* single Sb adatom at a close-packed step on vicinal Cu(100): PBEsol (remark: not checked against measurements) adsorption energy at the step foot, relative to the free atom (negative = bound) -4.423 eV
* amorphous In-Zn-O with In:Zn = 1:2, O atom (bonded to 2 In and 2 Zn; 2.68 Å from the defect) at interstitial H (charge -1; as H on metal; nearest metals Zn at 1.7 Å, Zn at 1.8 Å, In at 2.9 Å, Zn at 3.0 Å and Zn at 3.2 Å): HSE06 on r2SCAN geometries (remark: such values missed their lab check; a learned potential made the glass; usually not the lowest form at this charge) electric quadrupole coupling constant C_Q of the O-17 nucleus 2.40 MHz
* amorphous In-Ga-Zn oxide (In:Ga:Zn = 1:3:6), Zn atom (bonded to 3 O and 1 H; to 4 O without the defect; 1.69 Å from the defect) at an O vacancy holding one H (charge +1; as H on metal; the missing O was bonded to 4 Zn; nearest metals Zn at 1.8 Å, Zn at 2.1 Å, Zn at 2.7 Å, Zn at 2.8 Å and Ga at 3.5 Å): r2SCAN (remark: not checked against measurements; a learned potential made the glass; without the cell's charged background, about 0.2 eV higher per unit of positive charge; with the core hole its sign may differ) Zn 1s binding energy shift in the initial-state approximation, relative to the Zn mean in the pristine film 0.36 eV, Zn 1s binding energy shift in the initial-state approximation, relative to the same atom without the defect 0.64 eV
* the aqueous equilibrium [Co(H2PO4)2(H2O)4] + H2PO4⁻ ⇌ [Co(H2PO4)3(H2O)3]⁻ + H2O, ligand, in any protonation state: phosphate: ωB97M-V/C-PCM//B3LYP-D4 with no outer waters (remark: the same calculation in ωB97M-V/SMD missed its lab check) log stability constant (log₁₀ K) at 25 °C 5.6
* loss of one I atom from adsorbed MoO$_{2}$I$_{2}$ to the Mo(110) surface, leaving MoO$_{2}$I* and I*, at a hydrogen precoverage of 10.7 atoms per nm², 1.12 nm² surface supercell: harmonic transition-state theory on RPBE//rev-vdW-DF2 (remark: it may split as it lands; may be too fast, as any rise to the separated fragments isn't counted) log10 k$_{fwd}$ (s⁻¹) at 200 °C 11.8, log10 k$_{fwd}$ (s⁻¹) at 300 °C 11.9, log10 k$_{fwd}$ (s⁻¹) at 400 °C 11.9
* subsurface interstitial H under the stepped Rh(211) surface, 1.4 H atoms/nm², most stable site up to 2.15 Å deep: r2SCAN+rVV10 on rescaled rev-vdW-DF2 geometries (remark: the same calculation in rev-vdW-DF2 missed its lab check on pure metals; the slab may have a lower magnetic state) reaction energy ΔE for 1/2 H$_{2}$(g) → absorbed H (ΔE < 0 exothermic) 0.15 eV, relative energy (on-surface hydrogen taken as zero) 0.85 eV
* α-cristobalite SiO2(101) with 2.4 OSiMe3 and 2.4 OH per nm², N atom (in a molecule with no bond to the surface; bonded to H, N and C; donating an H bond to O) of intact adsorbed benzotriazole, coverage 0.61 per nm²: HSE06 ΔSCF on r2SCAN+rVV10 geometries (remark: not checked against measurements; one of several forms of this termination) core-level N 1s binding-energy shift (relative to N bonded to H, C and N in gaseous benzotriazole) -0.91 eV
* non-crystalline In–Ga–Zn oxide with [In]:[Ga]:[Zn] = 2:1:2, O atom (bonded to 1 In, 1 Ga and 1 Zn; 3.60 Å from the defect) at an O vacancy (charge +2; the missing O was bonded to 2 In and 1 Ga; nearest metals Ga at 2.0 Å, In at 2.4 Å, In at 2.4 Å, Zn at 3.1 Å and Ga at 3.3 Å): r2SCAN (remark: not checked against measurements; a learned potential made the glass; without the cell's charged background, about 0.2 eV higher per unit of positive charge; with the core hole its sign may differ) O 1s binding energy shift in the initial-state approximation, relative to the O mean in the pristine film 0.01 eV, O 1s binding energy shift in the initial-state approximation, relative to the same atom without the defect 0.28 eV
* Si$_{3}$N$_{4}$ (amorphous, surface F: 4.3 nm⁻², surface NH: 4.3 nm⁻²), etch step (*N)2(*NH)SiF + HF(g) + NH3(g) → (*N)(*NH)SiF2 + *NH + NH3(g) (HF breaking the Si-N back bond (to *N), with NH3 as the proton's relay), site: Si, initial bonds: F 1.59 Å, N 1.69 Å, N 1.80 Å, N 1.84 Å, bond broken: 1.84 Å, cell area: 1.16 nm²: r2SCAN+rVV10 (remark: its edge-sharing tetrahedra may be unusually reactive; one patch of a glass that a learned potential made; one site of one small amorphous model; the surface is metastable, as it has a lower form) highest occupied orbital energy ε$_{HOMO}$ of the slab relative to E$_{vac}$ (post-step, any volatile product removed) -6.42 eV, lowest unoccupied energy level of the slab relative to vacuum after the reaction step and removal of any gaseous product -2.05 eV, Δμ$_{⊥}$ per cell (outward positive, post-step minus pre-step surface, any gas product gone) -0.09 e Å
* non-crystalline Al$_{2}$O$_{3}$ with F, in reconstructed form, one impact of a neutral 50 eV Ar atom, 0° incidence, targeted 0.1 Å from the highest atom, which is F, passing 0.07 Å from F 1.3 Å over the top and 0.98 Å from Al level with the top, 0 K slab, z positive into the surface from the host's highest atom: r2SCAN molecular dynamics (remark: one trajectory, not a mean; a learned potential made the glass) depth of the incident particle at 0.8 fs -4.54 angstrom, depth of the incident particle at 5 fs -3.89 angstrom, depth of the incident particle at 9.2 fs -3.25 angstrom, depth of the incident particle at 14.3 fs -2.52 angstrom, depth of the incident particle at 16.2 fs -2.32 angstrom, depth of the incident particle at 22.5 fs -1.89 angstrom
* amorphous In-Zn-O with In:Zn = 1:5, Zn atom (bonded to 4 O at 1.88 to 2.12 Å), non-defective cell, melt-quench realization 3: LAK on r2SCAN geometries (remark: such values missed their lab check; a learned potential made the glass) ⁶⁷Zn quadrupole coupling C_Q (eQV_zz/h) 39.6 MHz
* zinc-blende GaAs, Be-Te pair (Be$_{Ga}$–Te$_{As}$), charge 0, atom: Te with 1 Be at 2.51 Å and 3 Ga at 2.67 Å, part of the defect: PBEsol ΔSCF on r2SCAN geometries (remark: such values missed their lab check, which had only other elements; one k-point can split like atoms by about 0.3 eV) Te 3d core-level shift with respect to Te_As in the +1 charge state -0.31 eV
* H diffusion along the Σ11 (113)[1-10] symmetric tilt grain boundary in fcc Au: RPBE (remark: the same calculation in r2SCAN missed its lab check) segregation energy relative to the most stable site in bulk Au (negative = favourable) -0.21 eV
* beta-Ga2O3 (C2/m), vacancy of O next to a vacancy of O, charge +1, spin 1/2, on the O site with 3 Ga at a mean 1.91 Å and the O site with 3 Ga at a mean 1.87 Å, about C1 symmetry, nucleus: Ga with 5 O at 1.90 to 2.03 Å, 3.42 Å from the atom with the most spin: r2SCAN on HSE06 geometries (remark: this charge is never the stable one) ⁶⁹Ga quadrupolar coupling constant C$_{Q}$ 25.1 MHz, spin density integrated over the atom's Voronoi cell 0.033 electrons
* Pt (Fm$\bar{3}$m), densely packed step exposing a triangular microfacet (step B) on the (111) facet, single-layer height, without reconstruction: LDA on rescaled PBEsol geometries (remark: not checked against measurements; fitted to a few narrow terraces) inverse-square step repulsion constant A (A/w² contribution to the step energy per length at separation w) 1795 meV Å
* 4H-SiC, vacancy-O pair (Va$_{Si}$–O$_{i}$), at the h site of Si, total magnetic moment 1 μ_B for q = +1 and 0 μ_B for q = 0: HSE06 (remark: the same atoms are lower as another defect; the spin is unsure; may be a broken-symmetry spin state; the carrier changes its orbital on the way; such barriers missed their lab check, and real ones can be far lower) E$_{b}$ (Marcus), electron capture, q = +1 0.89 eV, classical hole capture barrier at charge 0 from the configuration coordinate diagram 0.07 eV, Marcus activation energy for hole capture by the defect in charge state 0 0.00 eV